[SCAN] C15 ZrV2, substitutional Mo impurity at the Zr site, 1 in 8 (remark: doubtful): electronic density of states near the Fermi level (within about 0.4 eV) = 1.579 states/eV per atom
[LDA] ordered Cs0.5K0.5CdCl3 [Fm-3m]: average high-frequency dielectric constant = 3.554, long-wavelength index of refraction (isotropic average) = 1.885, birefringence n∥ − n⊥ relative to the optic axis = 0.000
[PBEsol] CoNiSi4 [R-3m], neutral O interstitial, 24-atom cell, from the pure elements (remark: doubtful): energy of formation = -0.39 eV
[PBEsol] K3TaNb2O9 [Cmmm]: cell volume per atom = 12.7 Å^3/atom
[r2SCAN] Nb3B2 [P4/mbm], substitutional W impurity at the Nb site (6-fold site), 1 in 18: electronic density of states near the Fermi level (within about 0.4 eV) = 0.281 states/eV per atom
[PBE] B20 ruthenium monosilicide, (001)-oriented surface, 21.3 Å film: WF = 4.66 eV
[PET-OMAD-S (machine-learned potential)] alpha-Bi2Pd [C2/m], (010)-oriented surface, 4.3 Å film: surface energy σ = 0.71 J/m2
[HSE06@PBE] GaBP2 [P3m1], (11-20)-oriented surface, 7.0 Å film: electron affinity χ = 3.92 eV
[PBEsol] MoCrSi2 [P21], (001)-oriented surface, 9.4 Å film: WF = 4.08 eV
[HSE06@PBE] Al2GaP2As [P3m1], (11-20)-oriented surface, 5.9 Å film: calculated smallest direct gap = 1.264 eV
[PBEsol] lithium chloride (LiCl) [Immm], substitutional O impurity at the Cl site, under +1.6% of biaxial strain in the (110) plane, 1 in 16: total magnetic moment per cell = 1 μB, max. atomic spin moment ms = 0.724 μB
[r2SCAN] InGaS3 [C2/m], (001) surface, 7.0 Å film (remark: doubtful: a label or description may not fit the structure that was computed): distance between the top and bottom atomic planes of the slab = 7.121 Å
[PBE] WSSe, neutral vacancy on the S sublattice in a sheet, 36-atom cell: calculated largest energy gap near the Fermi level = 1.228 eV, calculated occupied-unoccupied gap = 1.228 eV
[PBE] ordered PtGe0.5Si0.5 [Pmn21], (100)-oriented surface, 7.3 Å film: WF = 4.74 eV
[LDA] α-SnO [P4/nmm], sheet, 1 layer: energy of cleavage = 0.57 J/m2
[SevenNet-l3i5 (machine-learned potential)] InGa5AsP2Sb3 [Cm]: cell volume per atom = 26.3 Å^3/atom